| Compound | Space group | Theory | Remark | Energy relative to the composition-weighted average of CoNiCu3 and CoPtCu3 in their R3m forms [meV/atom] |
|---|---|---|---|---|
| Co2NiPtCu6 | Pm | AM05 | doubtful: it includes the strain energy of another functional's geometry | -20.30 |